When the gas-phase reaction Al(N(CH3)2)2(iPr-amd) → Al(N(CH3)2)(iPr-amd) + N(CH3)2 (iPr-amd: N,N'-diisopropylacetamidinate) is calculated with RPBE//PBE0-D3(BJ) (remark: not checked against measurements), the reaction enthalpy at 298 K is 314.8 kJ mol⁻¹.
When host-network oxygen near the interface of a-InGa3Zn2O8 covered by a-Al2O3 (2.8 Å into the amorphous InGa3Zn2O8 from interface 2, total charge +1, reaction: O-H → H on another O, sought towards the channel's middle) is calculated with HISS (remark: one path at one site in one model; not checked against measurements), the activation energy of the forward reaction is 0.40 eV.
We ran HSE06 on r²SCAN geometries on an O atom (bonded to 3 In and 1 Zn; 3.17 Å from the defect) at an O vacancy holding one H (charge -1; as H on metal; the missing O was bonded to 3 In and 1 Ga; nearest metals Ga at 1.7 Å, In at 2.4 Å, In at 2.6 Å, In at 2.9 Å and In at 3.4 Å) in amorphous indium gallium zinc oxide with an atomic ratio of In:Ga:Zn = 3:1:1 (remark: such values missed their lab check; a learned potential made the glass; it may ionize in a larger cell; metals trap two of the electrons, and in HSE06 such forms are almost never as stable as charge +1; includes a lasting rearrangement of the glass) and found that its C_Q(¹⁷O) is 1.53 MHz.
We ran r²SCAN on an O atom (bonded to 4 In; 3.78 Å from the defect) at interstitial H (charge -1; as a hydroxyl; nearest metals Zn at 2.5 Å, In at 2.6 Å, In at 2.8 Å, In at 2.9 Å and In at 2.9 Å) in indium zinc oxide (amorphous, 5 In per 1 Zn) (remark: such values missed their lab check; a learned potential made the glass; it may ionize in a larger cell; metals trap two of the electrons, and in HSE06 such forms are almost never as stable as charge +1; includes a lasting rearrangement of the glass) and found that its C_Q(¹⁷O) is 2.90 MHz and its quadrupolar asymmetry parameter ηQ is 0.06.
When the bcc W(110) / Al-terminated θ-CuAl2(110) junction (listed from the bottom up, matched at 11:4 surface cells, strained by up to 2.3%, each crystal's close-packed rows turned from the last one's by 13°) is calculated with PBEsol + Landauer transport (remark: the same calculation in r2SCAN missed its lab check on sharp joins of pure metals; an idealized interface; may not be converged; a lower structure may exist), the RA product is 2.74 fΩ m², the ⟨R⟩ for electrons impinging from the bottom W lead is 69.9 %, the mean electron reflection probability for incidence from the upper CuAl2 is 71.2 % and the areal Landauer conductance is 0.2579 ×10¹⁵ S/m².
We ran r²SCAN+rVV10 on an F atom (bonded to C; F-C 1.34 Å; one of 2 alike) of intact adsorbed hexafluorobutadiene on pristine CoSi2(111) terminated by a complete Si–Co–Si triple layer (coverage 0.91 per nm²) (remark: at best metastable, as a reacted form is lower) and found that its height above the topmost non-hydrogen atom of the adsorbate-free surface is 2.8 Å.
When N-doped 3C-SiC (F-43m) with 3.12% of the Si sites substituted (1.5×10²¹ cm⁻³) (periodic array of neutral dopants, at the undoped r2SCAN lattice, site symmetry 3m, no spin-orbit coupling) is calculated with HSE06 on r²SCAN geometries (remark: not checked against measurements; the valence band edge is ill-defined), the calculated average position of the spin-majority impurity-derived gap band with respect to the valence band top is 0.96 eV, the calculated bottom of the majority-spin impurity band in the band gap, measured from the valence band maximum is 0.70 eV, the calculated in-gap IB maximum, E_max − Ev (majority spin) is 1.09 eV, the in-gap impurity band filling (majority spin) is 100 %, the in-gap IB weight on N (majority spin, ↑) is 34 % and the weight on the first coordination shell of N of the majority-spin impurity band (IB) within the bandgap is 32 %.
We ran r²SCAN-D4//ωB97X-D3(BJ) on the gas-phase dissociative electron attachment e⁻ + AuMe3 → AuMe2 + CH3⁻ (remark: not checked against measurements) and found that its thermochemical onset at 0 K is 1.69 eV.
We ran ωB97X-D3(BJ) on gaseous ZrH2F2⁺ (doublet, rearranged, cation of: difluorodihydridozirconium) and found that its closest Zr-H distance is 2.157 Å and its closest Zr-F distance is 1.864 Å.
We ran r²SCAN+rVV10 on tetragonal (P42/nmc) Hf0.5Zr0.5O2 with La on 12.5% of the cation sites and compensating vacancies on 3.12% of the O sites (clamped to the polar phase's (001) plane at 0% biaxial strain, in its own lowest orientation, one quasi-random Hf14Zr14La4O62 cell) (remark: the tetragonal cell is distorted, and is tetragonal only on average) and found that its volume per cation is 34.81 Å^3 and its σin-plane, mean (+ tensile, − compressive) is 1.9 GPa.
When the gas-phase reaction ZnCl2 → ZnCl + Cl is calculated with a collision-limit estimate on r²SCAN-D4//PBE0-D3(BJ) (remark: not checked against measurements), the log10(k∞,max/s⁻¹) at 200 °C is -30.0, the log10(k∞,max/s⁻¹) at 300 °C is -21.8 and the log10(k∞,max/s⁻¹) at 400 °C is -16.1.
We ran transition-state theory on r²SCAN+rVV10 on the reaction O-H* + TiCl4 → O-TiCl3* + HCl at a full inhibitor layer of bis(dimethylamino)dimethylsilane (bound by SiMe2(NMe2)2 + H* → SiC4H12N* + C2H7N; 2.0 per nm²), less one molecule per cell, on a-TiO2 (4.1 OH/nm²) (1.46 nm² cell, gas at 10 Pa) (remark: not checked against measurements; one patch of a glass that a learned potential made; with estimated vibrations) and found that its kB T² d ln k/dT for the reaction from the adsorbed state at 250 °C is 0.63 eV, its base-10 logarithm of the Arrhenius A factor for reaction from the adsorbed precursor state in s⁻¹ at 250 °C is 13.1, its log10 of the forward rate constant from the adsorbed state (s⁻¹) at 250 °C is 7.0, its log kb (base 10, backward reaction, s⁻¹) at 250 °C is 7.6, its kB T² d ln k_des/dT for the gaseous product at 250 °C is 0.43 eV and its log₁₀ of the Arrhenius prefactor for desorption of the gaseous reaction product, in s⁻¹, at 250 °C is 15.2.
When the C-N pair (C(i)–N(i)) in c-Si (charge 0, Cs symmetry, local vibrational mode: the 6th highest of 6, mostly of atoms other than the defect's N and C) is calculated with r²SCAN, the wave number within the harmonic approximation is 536 cm-1, the harmonic LVM frequency (defect nitrogen as ¹⁵N instead of ¹⁴N) is 536 cm-1 and the harmonic vibrational wavenumber after ¹²C → ¹³C isotopic substitution of the defect's C is 536 cm-1.
We ran r²SCAN with half a core hole on an O atom (neighbours Ga at 1.81 Å (which has 5 O), In at 2.08 Å (5 O), In at 2.09 Å (6 O)) in indium gallium oxide (amorphous, 3 In per 1 Ga) (defect-free, quenched sample 1, 1 eV broadening, energy scale calibrated to ZnO's measured peak) (remark: not checked against measurements; a learned potential made the glass) and found that its σ_peak (O K-edge absorption, 1st of 4 peaks) is 0.94 Mb, its peak absorption cross section at the oxygen K edge (2nd peak out of 4) is 0.91 Mb, its O K-edge absorption cross section at the 3rd of 4 peaks is 0.98 Mb and its oxygen K-edge X-ray absorption cross section at peak 4 of 4 is 0.69 Mb.
When the isolated neutral Li–Tl diatomic system (lowest electronic state found, the interaction energy over the bare nuclei's repulsion) is calculated with scalar-relativistic r²SCAN (remark: not checked against measurements), the Coulomb screening function at an internuclear distance of 0.4 Å is 0.0892, the Coulomb screening function at an internuclear distance of 0.45 Å is 0.0725, the Coulomb screening function at an internuclear distance of 0.5 Å is 0.0596 and the Coulomb screening function at an internuclear distance of 0.6 Å is 0.0417.
We ran r²SCAN on Pca2₁ ZrO2 with 6.25% Ni on cation sites, compensated by vacancies on 3.12% of O sites (stress-free, one quasi-random Zr30Ni2O62 cell) (remark: not checked against measurements) and found that its mean electronic dielectric constant is 4.98.
We ran ωB97M-V//PBE0-D3(BJ) on the gas-phase reaction GaF3 + H2S → GaF2(SH) + HF (remark: not checked against measurements) and found that its reaction enthalpy at 298 K is -23.4 kJ mol⁻¹, its reaction Gibbs free energy at 298 K and 1 bar is -24 kJ mol⁻¹, its reaction Gibbs free energy at 500 K and 1 bar is -25 kJ mol⁻¹ and its reaction Gibbs free energy at 700 K and 1 bar is -27 kJ mol⁻¹.
We ran RPBE//r²SCAN+rVV10 on the etch step (*O)3Si(CH3) + HF(g) + NH3(g) → (*O)2SiF(CH3) + *OH + NH3(g) (HF breaking the Si-O back bond, with NH3 as the proton's relay) on amorphous SiO2 with 4.1 Si-CH3 per nm² (at the Si that starts bonded to O at 1.61, O at 1.64, O at 1.66 and C at 1.84 Å, whose 1.66 Å bond breaks, 1.45 nm² cell) (remark: not checked against measurements; one patch of a glass that a learned potential made; one site of one small amorphous model) and found that its total binding energy of the two coadsorbed reactants relative to the free molecules and surface (negative if bound) is -0.51 eV and its rxn energy (sep. reactants → sep. products, best site found) is -1.70 eV.
When Ru_W substitutional defect in amorphous W39Si23N38 (mean over sites) is calculated with RPBE on r²SCAN geometries (remark: not checked against measurements; a learned potential made the glass; sites were chosen for an easy hop of the host's atom), the vacancy exchange barrier with a neighboring W vacancy is 1.09 eV.
We ran PBEsol+SOC + Landauer transport on the Σ5 (001) twist grain boundary in fcc Ir (remark: the same calculation in r2SCAN missed its lab check) and found that its RA product is 0.612 fΩ m², its mean probability of electron backscattering at the interface is 54.0 % and its areal Landauer conductance is 0.8836 ×10¹⁵ S/m².
We ran rev-vdW-DF2 on the band of the rock of PH2 bonded to P (one mode per cell) at the reacting site after the step PH3(g) + H* → PH2* + H2(g) (at a surface P atom; with one H on each dimer) on H-covered In0.5Ga0.5P(001)-2×2 (1.3 nm² cell) (remark: the product may have lower forms) and found that its wave number (harmonic) is 715 cm-1.
When TaO(OH)2–OTaO(OH)2 + H2O (aqueous Ta–O cleavage, Ta2O5 cluster model) (3 further explicit waters, in pure water, hydrolysis) is calculated with ωB97M-V/C-PCM//B3LYP-D4 (remark: this method missed its lab check; the change with temperature is unreliable; the metal has fewer neighbors than in many solids, so may react far more easily than its film; the metal may hold too few waters; ωB97M-V's barriers on metals are below measured ones; forms with a further bridge, which can be much lower, were left out), the log₁₀(k_TST/s⁻¹) per bond (pure H₂O, 80 °C) is -0.5 and the log₁₀(k_TST/s⁻¹) per bond (pure H₂O, 160 °C) is 2.0.
We ran optB88-vdW//rev-vdW-DF2 on the reaction Co(Cp)* → Co(cyclo[CCHCHCHCH])* + H* on Co(0001) (remark: this method puts whole depositions too far uphill) and found that its ΔEr (each adsorbed species calculated separately) is 0.28 eV.
When Pca2₁ Hf0.5Zr0.5O2 with 3.12% Co on cation sites, compensated by vacancies on 1.56% of O sites (stress-free, one quasi-random Zr16Hf15CoO63 cell, uniform polarization reversal with the polar and spacer layers swapping roles) is calculated with GGA-PBEsol (remark: the same calculation in r2SCAN+rVV10 missed its lab check; real films switch at far lower fields), the intrinsic coercive field for forward switching, from the steepest slope of the energy path is 11.4 MV/cm and the ideal coercive field from the steepest point of the switching energy profile, backward is 10.0 MV/cm.
When the O-O pair (O(i)–O(i)) in 4H-SiC (4H polytype, charge -2, Cs symmetry) is calculated with PBEsol at r²SCAN's lattice, the bond length r(O–C) in the defect centre is 1.429 Å and the d_avg(O–Si) for the defect O nearest to Si (2 Si neighbors) is 1.786 Å.
When gaseous MgCl(OEt)⁻ (doublet, anion of: chloro(ethoxo)magnesium) is calculated with ωB97X-D3(BJ), the charge on the Mg atom from Hirshfeld population analysis (HPA) is 0.06 e, the charge on the Cl atom from Hirshfeld population analysis (HPA) is -0.51 e, the sum of Hirshfeld atomic charges over the ethoxo ligand is -0.56 e, the Hirshfeld ρs(Mg) is 0.91, the Hirshfeld ρs(Cl) is 0.05 and the OEt Hirshfeld spin population is 0.04.
When a vacancy of Hf in HfZrO4 (Pc) (polar orthorhombic phase, Hf and Zr in alternate (001) planes, charge -1, spin 1/2, about C1 symmetry, nucleus: Zr with 7 O at 2.05 to 2.33 Å, 4.18 Å from the atom with the most spin) is calculated with HSE (remark: the state is in doubt; the isotropic part is numerically unsure by about 3 MHz; the isotropic part lacks core polarization), the A(⁹¹Zr) principal value (smallest in magnitude) is -0.51 MHz, the zirconium-91 principal hyperfine coupling (intermediate in magnitude) is -0.67 MHz and the A(⁹¹Zr) principal value (largest in magnitude) is -1.09 MHz.
When a vacancy of O at the 180° domain wall on (11-20) in R3c LiNbO3 (the Y wall, charge +2, defect at (0.875, 0.25, 0.625) of the non-polar parent's rhombohedral cell, one defect per 82 Å² of wall) is calculated with HSE06 on r²SCAN+rVV10 geometries (remark: not checked against measurements; uncorrected for its images' field, which can attract the wall), the Eb (wall step through the defect, easier direction) is 0.001 eV, the ΔE‡ of the domain-wall step through the defect, harder direction is 0.046 eV, the overall barrier to wall passage through the defect, lower-barrier direction is 0.367 eV and the ΔE_barrier for the DW to pass the defect, overall, harder direction is 0.370 eV.
We ran HSE06 on r²SCAN+rVV10 geometries on antipolar orthorhombic (Pbca) ZrO2 with Sc on 6.25% of the cation sites and compensating vacancies on 1.56% of the O sites (clamped to the polar phase's (111) plane at +2% biaxial strain, in its own lowest orientation, one quasi-random Zr30Sc2O63 cell) (remark: not checked against measurements) and found that its calculated band gap Eg (counting any defect levels) is 5.09 eV.
When a Si dangling bond (backed by two Si and one O) near the interface of Al2O3 on Si(001) (0.6 Å into the Si from interface 1, the upper (001) face of Si against Al2O3, total charge 0, reaction: Si• + H2O → Si-OH + H) is calculated with HISS (remark: one path at one site in one model; the released atom ends up bonded, not free; an end point may not be fully relaxed; more than one step, with one saddle converged; not checked against measurements), the saddle-point energy relative to the neutral dangling bond and H2O at infinite separation is 0.39 eV.
We ran r²SCAN-D4//ωB97X-D3(BJ) on gaseous SBr (name: sulfur monobromide) and found that its adiabatic ionization energy is 9.24 eV.
We ran HSE06-D3//r²SCAN+rVV10 on Ru(EtCp)2 adsorbed on amorphous Si2N2O with 1.7 NH2, 3.4 OH and 3.4 NH per nm² (coverage 0.85 per nm², intact) (remark: not checked against measurements; one small patch, and a learned potential made the glass; the surface is metastable, as it has a lower form) and found that its electronic adsorption energy ΔE_ads, exothermic negative is -0.96 eV.